Calculated properties

Q: What does DFT (LDA) give for HfO2 in the polar orthorhombic Pca2_1 structure with Gd replacing 6.25% and Si replacing 3.12% of the cations, charge-balanced by vacancies on 1.56% of the O sites (zero stress, one Hf29Gd2SiO63 SQS supercell, coherent switching path through the t-phase) (remark: the same calculation in r2SCAN+rVV10 missed its lab check; real films switch at far lower fields)?
A: The intrinsic coercive field for forward switching, from the steepest slope of the energy path is 9.4 MV/cm and the backward-switching intrinsic Ec, from the steepest gradient of the energy–polarization path is 7.5 MV/cm.

Q: What does DFT-PBEsol give for Pca2₁ Hf0.5Zr0.5O2 with 6.25% Gd on cation sites, compensated by vacancies on 1.56% of O sites (-3% biaxially strained (111) film, disorder represented by a single Hf15Zr15Gd2O63 SQS, concerted polarization flip along the tetragonal pathway) (remark: the same calculation in r2SCAN+rVV10 missed its lab check; real films switch at far lower fields)?
A: The intrinsic coercive field for forward switching, from the steepest slope of the energy path is 8.5 MV/cm and the backward-switching intrinsic Ec, from the steepest gradient of the energy–polarization path is 4.5 MV/cm.

Task: estimate the DFT-r2SCAN result for scandium-doped wurtzite GaN (8.33% of cation sites) (biaxially strained (+3%) (0001) film, single Ga44Sc4N48 SQS, coherent polarization reversal through the layered hexagonal phase) (remark: the same calculation in r2SCAN+rVV10 missed its lab check; real films switch at far lower fields).
Answer: intrinsic coercive field for forward switching, from the steepest slope of the energy path 30.1 MV/cm and backward-switching intrinsic Ec, from the steepest gradient of the energy–polarization path 30.2 MV/cm

Task: estimate the r²SCAN+rVV10 result for polar orthorhombic Hf0.5Zr0.5O2 (space group Pca2_1) with 12.5% of the cations replaced by La and 12.5% by Nb (zero stress, single Hf12Zr12La4Nb4O64 SQS, homogeneous polarization switching via Pbcm, O ions crossing the cation planes) (remark: this method missed its lab check; real films switch at far lower fields).
Answer: intrinsic coercive field for forward switching, from the steepest slope of the energy path 12.5 MV/cm and backward-switching intrinsic Ec, from the steepest gradient of the energy–polarization path 12.4 MV/cm

Task: estimate the r²SCAN+rVV10 result for Pca2₁ HfO2 with 3.12% Mg on cation sites, compensated by vacancies on 1.56% of O sites ((111) epitaxial film, biaxial strain of +1%, alloy modelled by one Hf31MgO63 SQS, spatially uniform switching where the spacer layers turn polar and the polar layers turn into spacers) (remark: this method missed its lab check; another path to the same state is lower; real films switch at far lower fields).
Answer: intrinsic coercive field for forward switching, from the steepest slope of the energy path 15.3 MV/cm and backward-switching intrinsic Ec, from the steepest gradient of the energy–polarization path 13.1 MV/cm

Task: estimate the r²SCAN+rVV10 result for polar orthorhombic (Pca21) Hf0.5Zr0.5O2 with Al on 6.25% of the cation sites and compensating vacancies on 1.56% of the O sites ((001) film at 0% biaxial strain, one quasi-random Hf15Zr15Al2O63 cell, uniform polarization reversal with oxygen crossing the cation planes, through Pbcm) (remark: this method missed its lab check; real films switch at far lower fields).
Answer: intrinsic coercive field for forward switching, from the steepest slope of the energy path 17.9 MV/cm and backward-switching intrinsic Ec, from the steepest gradient of the energy–polarization path 14.7 MV/cm

Task: estimate the r²SCAN+rVV10 result for polar orthorhombic (Pca21) ZrO2 with Ga on 12.5% of the cation sites and F on 6.25% of the anion sites (zero stress, single Zr28Ga4O60F4 SQS, homogeneous polarization switching via Pbcm, O ions crossing the cation planes) (remark: this method missed its lab check; real films switch at far lower fields).
Answer: intrinsic coercive field for forward switching, from the steepest slope of the energy path 11.5 MV/cm and backward-switching intrinsic Ec, from the steepest gradient of the energy–polarization path 12.2 MV/cm

Q: What does DFT-r2SCAN give for orthorhombic Pca2_1 ZrO2:Ge with Ge on 6.25% of cation sites and the dopants put into adjacent cation planes in turn, the planes normal to the polar phase's c axis (tetragonal-phase-mediated homogeneous ferroelectric switching, Zr30Ge2O64 supercell, zero external stress) (remark: the same calculation in r2SCAN+rVV10 missed its lab check; real films switch at far lower fields)?
A: The intrinsic coercive field for forward switching, from the steepest slope of the energy path is 6.9 MV/cm and the backward-switching intrinsic Ec, from the steepest gradient of the energy–polarization path is 7.0 MV/cm.

Q: What does DFT (LDA) give for polar orthorhombic (Pca21) Hf0.5Zr0.5O2 with Ca on 3.12% of the cation sites and compensating vacancies on 1.56% of the O sites ((111) film at +2% biaxial strain, one quasi-random Zr16Hf15CaO63 cell, uniform polarization reversal with oxygen crossing the cation planes, through Pbcm) (remark: the same calculation in r2SCAN+rVV10 missed its lab check; real films switch at far lower fields)?
A: The intrinsic coercive field for forward switching, from the steepest slope of the energy path is 19.8 MV/cm and the backward-switching intrinsic Ec, from the steepest gradient of the energy–polarization path is 17.6 MV/cm.

Task: estimate the DFT (LDA) result for polar orthorhombic (Pca21) HfO2 (+1% biaxially strained (111) film, homogeneous polarization reversal by polar/spacer layer interchange) (remark: the same calculation in r2SCAN+rVV10 missed its lab check; real films switch at far lower fields).
Answer: intrinsic coercive field for forward switching, from the steepest slope of the energy path 20.1 MV/cm and backward-switching intrinsic Ec, from the steepest gradient of the energy–polarization path 20.1 MV/cm

Task: estimate the DFT-r2SCAN result for HfO2 in the polar orthorhombic Pca2_1 structure with Gd replacing 3.12% and Sc replacing 3.12% of the cations, charge-balanced by vacancies on 1.56% of the O sites (stress-free cell, one SQS of composition Hf30GdScO63, uniform +P to -P reversal, polar ↔ spacer layers) (remark: the same calculation in r2SCAN+rVV10 missed its lab check; another path to the same state is lower; real films switch at far lower fields).
Answer: intrinsic coercive field for forward switching, from the steepest slope of the energy path 16.3 MV/cm and backward-switching intrinsic Ec, from the steepest gradient of the energy–polarization path 11.3 MV/cm

Task: estimate the DFT-PBEsol result for wurtzite-type Zn0.67Mg0.33O containing Sn at 2.08% of cation sites and charge-balancing cation vacancies at 2.08% of cation sites (stress-free, one Zn30Mg16SnO48 SQS, homogeneous ferroelectric reversal along the path through the layered-hexagonal nonpolar reference) (remark: the same calculation in r2SCAN+rVV10 missed its lab check; real films switch at far lower fields).
Answer: intrinsic coercive field for forward switching, from the steepest slope of the energy path 5.8 MV/cm and backward-switching intrinsic Ec, from the steepest gradient of the energy–polarization path 7.1 MV/cm

Task: estimate the r²SCAN+rVV10 result for ZrO2 in the polar orthorhombic Pca2_1 structure with La replacing 6.25% and Ge replacing 3.12% of the cations, charge-balanced by vacancies on 1.56% of the O sites (zero stress, single Zr29La2GeO63 SQS, homogeneous polarization switching via Pbcm, O ions crossing the cation planes) (remark: this method missed its lab check; real films switch at far lower fields).
Answer: intrinsic coercive field for forward switching, from the steepest slope of the energy path 17.7 MV/cm and backward-switching intrinsic Ec, from the steepest gradient of the energy–polarization path 15.5 MV/cm

Q: What does DFT (LDA) give for Pca2₁ Hf0.5Zr0.5O2 with 18.8% Sb on cation sites, compensated by vacancies on 4.69% of O sites (zero stress, single Hf13Zr13Sb6O61 SQS, homogeneous polarization switching via Pbcm, O ions crossing the cation planes) (remark: the same calculation in r2SCAN+rVV10 missed its lab check; real films switch at far lower fields)?
A: The intrinsic coercive field for forward switching, from the steepest slope of the energy path is 15.9 MV/cm and the backward-switching intrinsic Ec, from the steepest gradient of the energy–polarization path is 12.7 MV/cm.

Task: estimate the DFT-PBEsol result for polar orthorhombic (Pca21) ZrO2 with Sn on 12.5% of the cation sites (stress-free cell, one SQS of composition Zr28Sn4O64, uniform +P to -P reversal, polar ↔ spacer layers) (remark: the same calculation in r2SCAN+rVV10 missed its lab check; another path to the same state is lower; real films switch at far lower fields).
Answer: intrinsic coercive field for forward switching, from the steepest slope of the energy path 10.8 MV/cm and backward-switching intrinsic Ec, from the steepest gradient of the energy–polarization path 10.9 MV/cm

Task: estimate the r²SCAN+rVV10 result for Pca2₁ Hf0.5Zr0.5O2 with 12.5% Er on cation sites, compensated by vacancies on 3.12% of O sites (stress-free cell, one SQS of composition Hf14Zr14Er4O62, uniform +P to -P reversal, polar ↔ spacer layers) (remark: this method missed its lab check; real films switch at far lower fields).
Answer: intrinsic coercive field for forward switching, from the steepest slope of the energy path 5.9 MV/cm and backward-switching intrinsic Ec, from the steepest gradient of the energy–polarization path 2.2 MV/cm

Task: estimate the DFT-PBEsol result for polar orthorhombic (Pca21) Hf0.5Zr0.5O2 with Ce on 6.25% of the cation sites ((111) epitaxial film, biaxial strain of +1%, alloy modelled by one Hf15Zr15Ce2O64 SQS, spatially uniform switching where the spacer layers turn polar and the polar layers turn into spacers) (remark: the same calculation in r2SCAN+rVV10 missed its lab check; another path to the same state is lower; real films switch at far lower fields).
Answer: intrinsic coercive field for forward switching, from the steepest slope of the energy path 12.9 MV/cm and backward-switching intrinsic Ec, from the steepest gradient of the energy–polarization path 12.7 MV/cm

Task: estimate the DFT (LDA) result for polar orthorhombic (Pca21) HfO2 with Pb on 6.25% of the cation sites and compensating vacancies on 3.12% of the O sites (stress-free, one quasi-random Hf30Pb2O62 cell, uniform polarization reversal with oxygen crossing the cation planes, through Pbcm) (remark: the same calculation in r2SCAN+rVV10 missed its lab check; real films switch at far lower fields).
Answer: intrinsic coercive field for forward switching, from the steepest slope of the energy path 19.1 MV/cm and backward-switching intrinsic Ec, from the steepest gradient of the energy–polarization path 18.7 MV/cm

Q: What does DFT-PBEsol give for polar orthorhombic (Pca21) HfO2 with Gd on 12.5% of the cation sites and Ta on 12.5% of the cation sites (stress-free, one quasi-random Hf24Gd4Ta4O64 cell, uniform polarization reversal through the tetragonal structure) (remark: the same calculation in r2SCAN+rVV10 missed its lab check; real films switch at far lower fields)?
A: The intrinsic coercive field for forward switching, from the steepest slope of the energy path is 11.6 MV/cm and the backward-switching intrinsic Ec, from the steepest gradient of the energy–polarization path is 13.6 MV/cm.

Task: estimate the DFT-r2SCAN result for Ca/Ti co-substituted wurtzite AlN with cation-site fractions of 16.7% Ca and 16.7% Ti (stress-free, one Al32Ca8Ti8N48 SQS, homogeneous ferroelectric reversal along the path through the layered-hexagonal nonpolar reference) (remark: the same calculation in r2SCAN+rVV10 missed its lab check; real films switch at far lower fields).
Answer: intrinsic coercive field for forward switching, from the steepest slope of the energy path 24.3 MV/cm and backward-switching intrinsic Ec, from the steepest gradient of the energy–polarization path 21.6 MV/cm

Q: What does DFT-PBEsol give for Pca2₁ Hf0.5Zr0.5O2 with 18.8% In on cation sites, compensated by vacancies on 4.69% of O sites (stress-free cell, one SQS of composition Hf13Zr13In6O61, uniform +P to -P reversal, polar ↔ spacer layers) (remark: the same calculation in r2SCAN+rVV10 missed its lab check; the polar phase is strongly distorted; a more distorted form of the stress-free polar phase is lower; real films switch at far lower fields)?
A: The intrinsic coercive field for forward switching, from the steepest slope of the energy path is 9.3 MV/cm and the backward-switching intrinsic Ec, from the steepest gradient of the energy–polarization path is 7.5 MV/cm.

Q: What does r²SCAN+rVV10 give for wurtzite AlN with Gd on 16.7% of the cation sites ((0001) film at -2% biaxial strain, one quasi-random Al40Gd8N48 cell, uniform polarization reversal through the layered hexagonal structure) (remark: this method missed its lab check; real films switch at far lower fields)?
A: The intrinsic coercive field for forward switching, from the steepest slope of the energy path is 47.2 MV/cm and the backward-switching intrinsic Ec, from the steepest gradient of the energy–polarization path is 46.2 MV/cm.

Task: estimate the r²SCAN+rVV10 result for lutetium-doped wurtzite AlN (16.7% of cation sites) (biaxially strained (+2%) (0001) film, single Al40Lu8N48 SQS, coherent polarization reversal through the layered hexagonal phase) (remark: this method missed its lab check; real films switch at far lower fields).
Answer: intrinsic coercive field for forward switching, from the steepest slope of the energy path 24.8 MV/cm and backward-switching intrinsic Ec, from the steepest gradient of the energy–polarization path 24.7 MV/cm

Task: estimate the DFT-PBEsol result for Hf0.5Zr0.5O2 in the polar orthorhombic Pca2_1 structure with La replacing 3.12% and Y replacing 3.12% of the cations, charge-balanced by vacancies on 1.56% of the O sites (zero stress, single Hf15Zr15LaYO63 SQS, homogeneous polarization switching via Pbcm, O ions crossing the cation planes) (remark: the same calculation in r2SCAN+rVV10 missed its lab check; real films switch at far lower fields).
Answer: intrinsic coercive field for forward switching, from the steepest slope of the energy path 16.7 MV/cm and backward-switching intrinsic Ec, from the steepest gradient of the energy–polarization path 17.3 MV/cm